First-principles data

When Mo on Al's site in α-Al2O3 [R-3c] (charge -1, spin 1, about C3 symmetry, nucleus: Mo with 6 O at 2.10 to 2.12 Å, part of the defect and with the most spin) is calculated with HSE (remark: transition-metal guests' couplings missed their lab check; the orbital term is left out, and may be large), the ⁹⁵Mo HFC tensor principal component closest to zero is 83.8 MHz, the intermediate-magnitude principal value of the ⁹⁵Mo hyperfine tensor is 83.8 MHz, the largest-magnitude principal component of the molybdenum-95 hyperfine interaction is 128 MHz and the core-polarization contribution to the isotropic ⁹⁵Mo hyperfine constant is 15.4 MHz.